First-principles data

HSE06-D3(BJ)//r²SCAN+rVV10 gives the reaction Si-H* + PCl3 → Si-PCl2* + HCl (ligand exchange on a hydrogen-ended surface) on H:Si(100)-2×1 with both atoms of every dimer singly terminated (cell area 1.18 nm²) (remark: its k-points omit Γ, so the gap may be too wide) a calculated electronic gap of the thin slab model with its surface states prior to the reaction step of 2.12 eV, a highest occupied level of the slab relative to the vacuum level before the reaction of -5.50 eV, a lowest unoccupied energy level of the starting slab with respect to vacuum of -3.38 eV, a calculated energy gap of the thin slab including surface states at the reaction's saddle point of 1.58 eV, a calculated thin-slab band gap including surface states after the reaction and removal of any gaseous product of 2.12 eV and an E_HOMO − E_vac of the slab after the reaction step with any gaseous product removed of -5.81 eV. DFT-r2SCAN predicts that non-polar orthorhombic Hf0.5Zr0.5O2 (space group Pbcn) co-doped with 3.12 cat.% Ba and 6.25 cat.% Ta (σ = 0, single SQS configuration, Zr15Hf14Ta2BaO64) (remark: not checked against measurements) has a calculated energy gap (counting any defect levels) of 4.46 eV. r²SCAN ΔSCF on r²SCAN+rVV10 geometries gives a C atom (in C6H16HfN2; bonded to 3 H and C; one of 2 alike) of the adsorbed product of the step O-H* + O-Hf(NEtMe)3* → (O)2Hf(NEtMe)2* + HNEtMe (earlier: Hf(NEtMe)4 binds at O-H and loses NEtMe as HNEtMe) on amorphous HfO2 surface at a coverage of 6.7 OH per nm² (adsorbed at a surface density of 0.84 × 10¹⁴ per cm²) (remark: its lab check passed, but had no case like this; one small patch, and a learned potential made the glass; the product may have lower forms) an E_B(C 1s) (adsorbate-free surface E_vac = 0, calibrated to one experimental line) of 289.27 eV. DD-PBE0 on HSE06 geometries predicts that F on O's site next to Ge on La's site in hexagonal La2O3 (P-3m1) (charge +1, spin 1/2, on the O site with 6 La at a mean 2.73 Å, about Cs symmetry, nucleus: O with 1 Ge at 1.93 Å and 3 La at 2.50 to 2.58 Å, 1.93 Å from the atom with the most spin) (remark: this charge is never the stable one) has a ¹⁷O isotropic hyperfine coupling constant of -102 MHz, a ¹⁷O anisotropic hfi parameter (A∥ − a)/2 of -20.2 MHz, a C_Q(¹⁷O) of -4.58 MHz and a spin-up minus spin-down electron count in the atom's Voronoi cell of 0.139 electrons. r²SCAN+rVV10//rev-vdW-DF2 gives SiH2I2* → SiHI2* + H* over Si-terminated TaSi2(10-12) in the presence of 3.9 N(CH3)2 per nm² (supercell area of 1.53 nm²) (remark: the same calculation in rev-vdW-DF2 missed its lab check on clean surfaces' barriers; the surface itself rearranges; the layer rearranges into a higher form than its reference, and a lower one may exist; the barrier may be far too high, as the top wasn't joined to the reactant; no saddle, as the path falls straight to the products) a maximum energy along the proposed path relative to the separately adsorbed products of 0.67 eV. PBEsol on HSE06 geometries predicts that cobalt on the zirconium site (Co_Zr) in m-zirconia (charge 0, spin 5/2, about C1 symmetry, nucleus: Co with 6 O at 1.84 to 2.15 Å, part of the defect and with the most spin) has a spin-up minus spin-down electron count in the atom's Voronoi cell of 3.038 electrons. r²SCAN+rVV10 on r²SCAN geometries gives an extra La atom in amorphous Zr2Al2O7 (Fermi level at mid-gap) (remark: not checked against measurements; a learned potential made the glass) a minimum-energy charge state q of 3 e. rev-vdW-DF2//r²SCAN+rVV10 predicts that the removal of one surface atom as Zr(g) on Br-covered ZrN(100) at a coverage of 14.3 Br atoms/nm², starting from the clean surface (0.84 nm² supercell) (remark: not checked against measurements; a rebuilt layer, which a real surface needn't reach; an upper bound; its electronic state is in doubt; may include the layer's own relaxation) has an E_removal (easiest site found, any ligands from the surface) of 14.30 eV. r²SCAN with HSE06 band edges predicts that cobalt at an interstitial site (Co_i) in zincblende zinc sulfide (remark: a lower state may be missing) has a maximum stable charge state of 2 e. ωB97M-V/SMD//B3LYP-D4 predicts that the aqueous cleavage of the Si-Ge bond of SiH2-Ge on an edge of a ten-atom cage cut from silicon and capped with H, as on a (100) face, with Si elsewhere (a cluster model of SiGe) by water (+3 explicit H2O, pure H2O, direct, no adduct) (remark: this method missed its lab check; ωB97M-V's barriers for Ge and SiGe are far above those from measured etch rates) has an overall free-energy barrier ΔG‡ (25 °C, largest climb from the reactants or any earlier minimum) of 97.5 kJ mol⁻¹ and a log10 of the pseudo-first-order Eyring rate constant per bond in s⁻¹ at 25 °C in pure water of -4.3. RPBE at r²SCAN's lattice predicts that fluorine on the oxygen site paired with silicon on the yttrium site (F_O–Si_Y) in cubic yttrium oxide (Ia-3) (charge 0, C1 symmetry, local vibrational mode: the 3rd highest of 3) (remark: its lab check passed, but had no case like this) has a harmonic wavenumber of 686 1/cm. DFT-HSE06 gives cation-codoped polar orthorhombic Hf0.5Zr0.5O2 containing Ca (3.12% of cation sites) and W (3.12% of cation sites) (zero external stress, one Hf15Zr15CaWO64 SQS supercell, one domain, index 1 for the long axis and 3 for the polar axis, pointing along P relative to fluorite) (remark: not checked against measurements) a second-order elastic constant C44 of 90 GPa, a second-order elastic constant C55 of 78 GPa and a second-order elastic constant C66 of 121 GPa. rev-vdW-DF2 gives the band of the torsion of OH bonded to Si (one mode per cell) at the reacting site after the step O-H* + Mo(NMe2)4 → O-Mo(NMe2)3* + HNMe2 on alpha-cristobalite SiO2 (101) surface carrying 4.9 × 10¹⁴ single silanols/cm² (1.6 nm² surface cell) (remark: such values missed their lab check in r2SCAN+rVV10; the product may have lower forms) a harmonic wavenumber of 855 1/cm. CCSD(T)//ωB97X-D3(BJ) predicts that the gas-phase dissociation MgCp(iPr) → Mg(iPr) + Cp (remark: not checked against measurements) has a bond dissociation energy (BDE) at 0 K of 3.68 eV. RPBE gives substitutional P at the Σ5(310)[001] symmetric tilt grain boundary in fcc Cu (0 K tensile test normal to the grain boundary with no lateral cell relaxation, one P atom for every 0.20 nm² of boundary, 40-site bicrystal model measuring 3.6 Å in its narrowest direction with a boundary every 12 Å) (remark: not checked against measurements; usually a few % past an instability) an ideal tensile strength (maximum normal stress) of 9.2 GPa. ωB97X-D3(BJ) gives the saddle point for the gas-phase SiHF3 + BH3 → SiH2F2 + BH2F ligand-exchange reaction (on the singlet potential energy surface) a B-F distance (forming bond) of 1.57 angstrom and a MBO(B···F) for the bond being formed of 0.56.